First-principles data

1. La₂PtCuGe₄ (space group C2, monoclinic), substitutional zirconium on the lanthanum site (Zr_La) (next to 4 Cu, 10 Ge and 1 Pt), 1/8 substitution: HSE06 electronic DOS in a window of about ±0.4 eV centered on the Fermi energy 0.264 states/eV per atom
2. Ir₂PdZn₄ (space group I4/mmm, tetragonal): r2SCAN+D3(BJ)-ATM+SOC electronic DOS in a window of about ±0.4 eV centered on the Fermi energy 0.254 states/eV per atom
3. MgYRh (space group Pnma, orthorhombic): PBEsol electronic DOS in a window of about ±0.4 eV centered on the Fermi energy 0.522 states/eV per atom, G_VRH 32.75 GPa, E_Hill 87.43 GPa, isotropic Poisson ratio (VRH) 0.335, longitudinal sound speed in the polycrystalline material 4.700 km s⁻¹, S-wave velocity of the polycrystalline material 2.342 km s⁻¹
4. Ca₂Pd₂Cu₄P₅ (space group I4/mmm, tetragonal), neutral calcium vacancy (V_Ca), cell size N_atoms = 26: rev-vdW-DF2 electronic DOS in a window of about ±0.4 eV centered on the Fermi energy 0.357 states/eV per atom
5. HfPt4In (space group P21/m): r2SCAN electronic DOS in a window of about ±0.4 eV centered on the Fermi energy 0.342 states/eV per atom
6. La₃Pt₂ (space group R3̄, rhombohedral), neutral lanthanum vacancy (V_La) (10-fold site), cell size N_atoms = 30: r2SCAN+SOC (remark: doubtful: a label or description may not fit the structure that was computed) electronic DOS in a window of about ±0.4 eV centered on the Fermi energy 0.847 states/eV per atom
7. Mn₄Ir₂Rh₄Pt₂AlGa₃ (space group Fmm2, orthorhombic): WC electronic DOS in a window of about ±0.4 eV centered on the Fermi energy 0.396 states/eV per atom, spin polarization P close to the Fermi level 34.78 %, maximum atom-resolved spin moment 3.571 μB
8. α-Sr₂VO₄, substitutional lanthanum on the strontium site (La_Sr), 1/10 substitution: PBEsol electronic DOS in a window of about ±0.4 eV centered on the Fermi energy 0.278 states/eV per atom, spin polarization P close to the Fermi level 71.64 %, total magnetization of the cell 5.264 μB, maximum atom-resolved spin moment 0.878 μB
9. Ti₃Ir₂NiGa₃ (space group P6̄2m, hexagonal): LDA electronic DOS in a window of about ±0.4 eV centered on the Fermi energy 0.497 states/eV per atom
10. Mg₂Hf₂Pt₃ (space group R3̄m, rhombohedral): HISS electronic DOS in a window of about ±0.4 eV centered on the Fermi energy 0.315 states/eV per atom
11. AgCu₁₅Al₄ (space group P4/mmm, tetragonal): HISS electronic DOS in a window of about ±0.4 eV centered on the Fermi energy 0.229 states/eV per atom
12. MgYPd₅P₂ (space group P4/mmm, tetragonal): r2SCAN electronic DOS in a window of about ±0.4 eV centered on the Fermi energy 0.248 states/eV per atom, G_VRH 57.27 GPa, E_Hill 151.9 GPa, elastic constant C11 212.7 GPa, elastic constant C12 91.36 GPa, elastic constant C13 124.9 GPa
13. Sr2Ca3LaTe6 (space group C2/m), Ba substituting for Sr, 1 in 6: vdW-DF2 electronic DOS in a window of about ±0.4 eV centered on the Fermi energy 0.483 states/eV per atom
14. D019 Mn3Ga (space group P63/mmc): BLYP (remark: not the ground state) electronic DOS in a window of about ±0.4 eV centered on the Fermi energy 1.214 states/eV per atom, spin polarization P close to the Fermi level -4.52 %, maximum atom-resolved spin moment 2.912 μB [expt.: ordered moment 2.4 μB (D0_19, for Mn)]
15. Fe2Ir4GaAl (space group P4/mmm): OFR2 electronic DOS in a window of about ±0.4 eV centered on the Fermi energy 0.689 states/eV per atom, spin polarization P close to the Fermi level -64.99 %, maximum atom-resolved spin moment 3.205 μB
16. AlSnS₂ (space group R3̄m, rhombohedral), neutral antisite aluminum on the tin sublattice (Al_Sn), cell size N_atoms = 28: mTASK electronic DOS in a window of about ±0.4 eV centered on the Fermi energy 0.122 states/eV per atom